DFT results

| Formula | Functional | Result |
|---|---|---|
| Ga-on-Si substitution with 7 Ti and 2 Si neighbours in the film of the a-Ti0.50Si0.50-on-Si contact (site 12, sample 15) | PET-MAD (a learned potential, unrelaxed) | segregation energy from the bulk -0.349 eV |
| S replacing Ge in layer 1 at an amorphous Ti0.50(Si,Ge)0.50 contact to Si0.5Ge0.5 (sample 2, site 3, nearest neighbours: 3 Ti, 2 Ge, 1 Si) | r2SCAN (VASP, relaxed) | segregation energy from the bulk -2.08 eV; shift of the electron barrier 0.105 eV; volume added by the dopant 4.48 Å³ |
| Sb substituting for Si in atomic layer 2 of the interface between amorphous Ti0.50Si0.50 and Si (site 4, coordinated by 2 Ti and 4 Si, sample 9) | r2SCAN (VASP, relaxed, spin orbit: False) | segregation energy from the bulk -0.966 eV; shift of the electron barrier 0.0825 eV; volume added by the dopant 7.67 Å³ |
| carbon impurity occupying germanium site 3 in plane 5, surrounded by 3 Ge and 1 Si, at an amorphous Ti0.50(Si,Ge)0.50 contact on Si0.5Ge0.5 (sample 9) | r2SCAN (our DFT code, on VASP's structure) | segregation energy from the bulk 0.224 eV; shift of the electron barrier 0.00685 eV |
| In for Si in plane 2 (site 2, with 4 Si as neighbours) at a contact of amorphous Ti0.33Si0.67 on Si, sample 4 | r2SCAN (our DFT code, unrelaxed) | segregation energy from the bulk -0.445 eV; shift of the electron barrier 0.511 eV |
| As-on-Si substitution with 4 Ti and 4 Si neighbours in the film of the a-Ti0.50Si0.50-on-Si contact (site 10, sample 6) | r2SCAN (VASP, relaxed) | segregation energy from the bulk -0.463 eV; shift of the electron barrier 0.00509 eV; volume added by the dopant 1.98 Å³ |
| amorphous Ti0.50(Si,Ge)0.50 contact on Si0.5Ge0.5 (sample 4) with B next to 1 Ti, 2 Ge and 1 Si atoms at void site 3 of the film | r2SCAN (VASP, relaxed) | segregation energy from the bulk -0.679 eV; shift of the electron barrier 0.181 eV; volume added by the dopant 10.1 Å³ |
| Se substituting for Si in atomic layer 1 of the interface between amorphous Ti0.50Si0.50 and Si (site 3, coordinated by 2 Ti and 3 Si, sample 10) | PET-MAD (a learned potential, unrelaxed) | segregation energy from the bulk -0.892 eV |
| wide sample 10 of the Si0.5Ge0.5/amorphous Ti0.50(Si,Ge)0.50 interface with P in place of Si at site 1 of layer 3 (surrounded by 1 Ge and 3 Si) | PET-MAD (a learned potential, unrelaxed) | segregation energy from the bulk -0.285 eV |
| C substituting for Si in plane 4 (site 1, 4 Si neighbors) at the a-Ti0.50Si0.50/Si interface, sample 11 | PET-MAD (a learned potential, unrelaxed) | segregation energy from the bulk -0.141 eV |
| B substituting for Si in atomic layer 2 of the interface between amorphous Ti0.50Si0.50 and Si (site 4, coordinated by 1 Ti and 4 Si, sample 15) | r2SCAN (our DFT code, on VASP's structure) | segregation energy from the bulk -0.261 eV; shift of the electron barrier 0.212 eV |
| indium replacing silicon at site 1 (surrounded by 2 Ge and 2 Si) in atomic layer 3 of sample 1 of an amorphous Ti0.62(Si,Ge)0.38 contact on Si0.5Ge0.5 | PET-MAD (a learned potential, unrelaxed) | segregation energy from the bulk -0.00662 eV |
| As replacing Si at site 5, coordinated by 8 Ti and 1 Ge, in the amorphous layer of an a-Ti0.62(Si,Ge)0.38/Si0.5Ge0.5 contact (sample 1) | r2SCAN (VASP, relaxed) | segregation energy from the bulk -1.37 eV; shift of the electron barrier -0.00771 eV; volume added by the dopant 1.26 Å³ |
| substitutional Se on Si site 19, coordinated by 7 Ti, 1 Ge and 1 Si, in the amorphous layer at the Ti0.50(Si,Ge)0.50/Si0.5Ge0.5 interface (wide sample 2) | PET-MAD (a learned potential, unrelaxed) | segregation energy from the bulk -1.61 eV |
| antimony impurity occupying germanium site 3 in plane 4, surrounded by 1 Ge and 3 Si, at an amorphous Ti0.50(Si,Ge)0.50 contact on Si0.5Ge0.5 (sample 2) | HSE06+SOC | segregation energy from the bulk -0.393 eV; shift of the electron barrier -0.523 eV |
| Al substituting for Si in plane 5 (site 4, 4 Si neighbors) at the a-Ti0.50Si0.50/Si interface, sample 14 | PET-MAD (a learned potential, unrelaxed) | segregation energy from the bulk -0.217 eV |